Computed values

crystal  space group  case  functional  remark  result
amorphous InGaZnO4 of low density (4.75 g/cm³)  -  O atom (bonded to 1 In, 1 Ga and 2 Zn at 1.93 to 2.17 Å), defect-free, quenched sample 7  HSE06 on r2SCAN geometries  such values missed their lab check; a learned potential made the glass  quadrupole coupling C_Q of ¹⁷O 2.70 MHz
Si2N2O  Cmc21  vacancy of O, charge +2, atom: Si with 3 N at 1.65 Å, 2.2 Å from the defect  r2SCAN ΔSCF  such values missed their lab check; the frozen core may make Si's shifts 10 to 20% too large  core-level Si 2p binding-energy shift (relative to the perfect crystal) 1.67 eV; initial-state part of the Si 2p shift (relative to the perfect crystal) 1.89 eV; final-state (screening) part of the Si 2p shift (relative to the perfect crystal) -0.22 eV
bare molybdenum(110)  -  MoO2Br2 adsorbed on a full inhibitor layer of bis(dimethylamino)dimethylsilane (bound by SiMe2(NMe2)2 → SiC6H17N2* + ½ H2; 2.0 per nm²), less one molecule per cell,, supercell area of 1.54 nm²  transition-state theory on optB88-vdW//r2SCAN+rVV10  not checked against measurements; with estimated vibrations  Arrhenius activation energy of molecular desorption (400 °C) 5.44 eV; log10 of the rate constant of molecular desorption in s⁻¹ (250 °C) -34.2; log10 of the rate constant of molecular desorption in s⁻¹ (400 °C) -22.5; log10 of the rate constant of molecular desorption in s⁻¹ (550 °C) -15.1
hydroxylated monoclinic HfO2(-111), with 2.3 terminal OH and 2.3 bridging OH per nm²  -  band of the symmetric Hf-O stretch of OH bonded to two Hf (mixed with the symmetric Hf-O stretch of O bonded to two Hf; skeletal bend at Hf bonded to two Cl and three O; one mode per cell) at the reacting site before the step (O)2HfCl2* + H2O → (O)2HfCl(OH)* + HCl (earlier: HfCl4 binds at O-H and loses Cl as HCl, then the grafted group loses Cl as HCl to another O-H), 1.3 nm² cell  r2SCAN+rVV10  less sure, as it couples to atoms that were held  share of the named motion in the band 21 %
amorphous SiO2 with an OH coverage of 4.1 nm⁻²  -  etch step (*O)2SiF2 + HF(g) + HF(g) → (*O)SiF3 + *OH + HF(g) (HF breaking the Si-O back bond, with a second HF as the proton's relay; once the site has reacted with 1 HF), four-coordinate silicon site, initial bond distances 1.57 and 1.58 Å to fluorine, 1.59 and 1.61 Å to oxygen, 1.45 nm² cell  r2SCAN+rVV10  one patch of a glass that a learned potential made; one site of one small amorphous model; the surface is metastable, as it has a lower form  length of the new Si-F bond in the product 1.57 Å; length of the new O-H bond in the product 0.97 Å
bare ruthenium(0001)  -  reaction [C6H13S]* + HfCp(NMe2)3 → NMe2* + [C6H13S]Hf(C5H5)(NMe2)2 (HfCp(NMe2)3 = (cyclopentadienyl)tris(dimethylamido)hafnium) at a full inhibitor layer of hexanethiol (bound by HexSH → C6H13S* + ½ H2; 5.7 per nm²), A = 1.57 nm², P = 10 Pa  transition-state theory on r2SCAN+rVV10  not checked against measurements; from a constrained structure, not a true saddle; with estimated vibrations  log10 of the prefactor of the reaction from the adsorbed state in s⁻¹ (250 °C) 8.4; log10 of the rate constant of the reaction from the adsorbed state in s⁻¹ (250 °C) -78.4
bare NiSi (010) substrate (Pnma axes, b < a, c)  -  C atom (bonded to H and 2 C, and to Si of the surface; one of 3 alike) of intact adsorbed aniline, surface concentration Γ = 0.89 nm⁻²  RPBE ΔSCF on r2SCAN+rVV10 geometries  not checked against measurements; the thin slab distorts; the surface is metastable, as it has a lower form  core-level C 1s binding-energy shift (relative to C bonded to H and 2 C in gaseous aniline, 1.39 and 1.40 Å from its heavy neighbours, after adding the adsorbate-free surface's work function) -0.45 eV
reaction Al(N(CH3)2)(dmap)* → Al(N(CH3)2)* + dmap* on Al-terminated θ-CuAl2(001)  -  dmap: 1-dimethylamino-2-propoxide  harmonic transition-state theory on RPBE//rev-vdW-DF2  -  log10 of the forward rate constant in s⁻¹ (200 °C) -2.2; log10 of the forward rate constant in s⁻¹ (300 °C) 0.5; log10 of the forward rate constant in s⁻¹ (400 °C) 2.4; log10 of the backward rate constant in s⁻¹ (300 °C, per site at unit coverages) 0.4
MgAl2O4 spinel  Fd-3m  Mo on Mg's site, in the growth that favours it most, with chemical potentials relative to the elements of 0 eV for Mo and -3.05 eV for Mg  r2SCAN with HSE06 band edges  not checked against measurements  formation energy with Fermi level in mid gap 2.32 eV
TaN  P-6m2  randomly placed Cl atoms on N sites, 11.8 per 100 lattice sites, or 24% of the N sites, atoms at rest, averaged over directions  r2SCAN + Kubo-Greenwood on PBEsol geometries  not checked against measurements; over 15% unsure, as the sampled cells differ; unreliable and perhaps mostly an artifact, as the method gives even the perfect crystal a sizable resistivity; the host has few or slow carriers, so it may be off severalfold; the lattice partly rebuilt itself on relaxing; a cell changed shape, which a film might not allow; not fully relaxed  residual resistivity 236 μΩ cm; residual resistivity per defect concentration 20 μΩ cm per % of sites
Rh  Fm-3m  Mn_Rh  r2SCAN + defect scattering theory  the functionals differ widely  residual resistivity in the dilute limit 2.20 μΩ cm per at.%
amorphous Al2O3 with 7.2 OH per nm²  -  MoO2Cl2 adsorbed on a full inhibitor layer of CF3COOH (bound by CF3COOH + OH* → C2O2F3* + H2O; 3.6 per nm²), 1.11 nm² cell  r2SCAN+rVV10  not checked against measurements; one patch of a glass that a learned potential made; the slab has a lower form  molecular adsorption energy (negative if bound) -0.79 eV
formation of Al(N(CH3)2)2* and F* from Al(N(CH3)2)2F* on the Al3Ti(110) slab terminated by Al atoms  -  -  harmonic transition-state theory on optB88-vdW//rev-vdW-DF2  the same calculation in rev-vdW-DF2 missed its lab check on barriers  log10 of the forward rate constant in s⁻¹ (200 °C) 6.9; log10 of the forward rate constant in s⁻¹ (300 °C) 8.1; log10 of the forward rate constant in s⁻¹ (400 °C) 8.9; log10 of the backward rate constant in s⁻¹ (300 °C, per site at unit coverages) 11.6; log10 of the reaction probability per collision from the gas (300 °C) 0.0
bare tungsten(110)  -  reaction [C5H14NSi]* + Hf(OtBu)4 → OtBu* + [C5H14NSi]Hf(OtBu)3* (Hf(OtBu)4 = tetrakis(tert-butoxo)hafnium) at a full inhibitor layer of (dimethylamino)trimethylsilane (bound by SiMe3(NMe2) → SiC5H14N* + ½ H2; 2.0 per nm²), supercell area of 1.48 nm²  rev-vdW-DF2//r2SCAN+rVV10  not checked against measurements; from a constrained structure, not a true saddle  transition-state energy (relative to the separated reactants) 2.55 eV; activation barrier (from the adsorbed state) 3.19 eV
CoAl(110) slab with one Ag atom substituted at the Co site 2.1 Å below its Al/Co-terminated surface  -  -  RPBE on rescaled rev-vdW-DF2 geometries  the same calculation in rev-vdW-DF2 missed its lab check on pure metals; run without spin, though it may be magnetic  substitution energy (Ag taken from solid Ag, Co returned to ferromagnetic solid Co) 1.45 eV; segregation energy (from the like site 4.1 Å deep, negative if this site is favored) -0.52 eV
gas-phase electron-impact dissociative ionization e + WF2(NH2) → WF2⁺ + NH2 + 2e  -  -  PBE0-D3(BJ)//ωB97X-D3(BJ)  not checked against measurements; a ground state's spin is unsure  thermochemical threshold energy at 0 K 12.27 eV
substrate-free film of 10 cation layers cut parallel to (0001) from a wurtzite-type AlN crystal (P63mc)  -  2×2 cell, with 1 × (N³⁻ added on the positive face and N³⁻ taken off on the negative face) per 33 Å² cell  r2SCAN+rVV10  not checked against measurements  mean cation Bader charge in cation layer 1 (counted from the polarization's positive face) 2.37 e; mean cation Bader charge in cation layer 2 (counted from the polarization's positive face) 2.41 e; mean cation Bader charge in cation layer 3 (counted from the polarization's positive face) 2.42 e; mean cation Bader charge in cation layer 4 (counted from the polarization's positive face) 2.42 e; mean cation Bader charge in cation layer 5 (counted from the polarization's positive face) 2.42 e; mean cation Bader charge in cation layer 6 (counted from the polarization's positive face) 2.42 e
CH3/Si(111) at 1 ML coverage (one CH3 atop each surface Si)  -  band of the rock of CH3 bonded to Si (18 modes per cell), simulation cell of 1.2 nm²  PBEsol  not checked against measurements  infrared intensity (per cell, field normal to the surface) 0.0 km/mol
reaction AlH2(OSiH3)(g) + e⁻ → AlH(OSiH3)(g) + H⁻(g)  -  -  r2SCAN-D4//ωB97X-D3(BJ)  not checked against measurements  thermochemical threshold energy at 0 K 2.72 eV
Si_db (back-bonded to two Si and one O) in the vicinity of the interface of HfO2/SiO2 on a Si(001) substrate (model no. 2)  -  0.6 Å below the upper SiO2/Si(001) interface (interface 1), in the Si  TASK  one site in one model; the same calculation in HSE06 failed its lab check  effective correlation energy U (charge 0) 0.99 eV
beta-N4Si3  -  (Ti_Si + H_i) complex, charge -2, spin 1/2, about Cs symmetry, nucleus: N with 2 Si at 1.62 to 1.67 Å and 1 Ti at 1.98 Å, 1.98 Å from the atom with the most spin, mean of 2 alike  r2SCAN on HSE06 geometries  in a test radical the isotropic part was over 25% off the all-electron value  isotropic ¹⁴N hyperfine coupling a -1.15 MHz; axial ¹⁴N hyperfine coupling b (A∥ = a + 2b) 1.33 MHz
4H-CSi  P63mc  Fe_Si, polytype: 4H, site: Si (hexagonal), charge: +1, unpaired electrons: 1  HSE06  from a small supercell, whose images affect the defect strongly  distance from Fe to C (the 3 nearest C) 1.90 Å; stretching force constant between Fe and C (the 3 nearest C) 8.3 eV/Å²; distance from Fe to C (the 4th nearest C) 1.91 Å; stretching force constant between Fe and C (the 4th nearest C) 8.2 eV/Å²
rocksalt MgO  -  (Na_Mg + V_O) complex, ground-state configuration in each charge state  DD-r2SCAN  not checked against measurements  transition level above valence band (0/-1) 5.72 eV; pressure coefficient of the transition level's height above the valence band (0/-1) 9 meV/GPa; pressure coefficient of the transition level's depth below the conduction band (0/-1) 56 meV/GPa
4L WSe2 with the stacking sequence AbA-CaC-AcA-CaC  -  bottom-up stacking notation, uppercase anions  rev-vdW-DF2 with spin-orbit coupling  not checked against measurements  mean electrostatic potential at layer 2's atoms minus layer 1's (from the bottom) 60.2 mV; mean electrostatic potential at layer 3's atoms minus layer 2's (from the bottom) 0.5 mV; mean electrostatic potential at layer 4's atoms minus layer 3's (from the bottom) -9.3 mV
isolated neutral Ru–Bi atom pair  -  lowest electronic state found, classical scattering, repulsive part of the potential, vs. center-of-mass energy  scalar-relativistic ωB97M-V  not checked against measurements  momentum-transfer cross section (at 100 eV) 5.79 Å²; momentum-transfer cross section (at 300 eV) 3.77 Å²; momentum-transfer cross section (at 1000 eV) 2.15 Å²; momentum-transfer cross section (at 3000 eV) 1.21 Å²
isolated neutral Sc–W atom pair  -  head-on approach along the lowest potential curve found, at the stated c.m. energy  scalar-relativistic CCSD(T)  not checked against measurements  distance of closest approach (at 300 eV) 0.839 Å; distance of closest approach (at 1000 eV) 0.616 Å; distance of closest approach (at 3000 eV) 0.440 Å
the gas-phase reaction SiH3(NEt2) + NH3 → SiH2(NH2)(NEt2) + H2  -  -  r2SCAN-D4//PBE0-D3(BJ)  -  reaction enthalpy at 298 K -58.1 kJ/mol
the gas-phase dissociative ionization e⁻ + MoCl(PMe3)2 → Mo(PMe3)2⁺ + Cl + 2 e⁻  -  -  PBE0-D3(BJ)//ωB97X-D3(BJ)  not checked against measurements  thermochemical threshold energy at 0 K 8.82 eV
the aqueous cleavage of the Si-O bond of Si(OH)2-O in the ring Si(OH)2O(Si(OH)2O)2 (a cluster model of strained SiO2) by water (helped by H3PO4)  -  3 further explicit waters, etchant at 1 mol/L, associative path  ωB97M-V/SMD//B3LYP-D4  this method missed its lab check  gas-phase electronic part of the Gibbs energy barrier at 25 °C -81.0 kJ/mol; continuum solvation part of the Gibbs energy barrier at 25 °C 71.5 kJ/mol; zero-point part of the Gibbs energy barrier at 25 °C 12.0 kJ/mol; thermal enthalpy part of the Gibbs energy barrier at 25 °C -9.2 kJ/mol; entropic (-TΔS) part of the Gibbs energy barrier at 25 °C 78.8 kJ/mol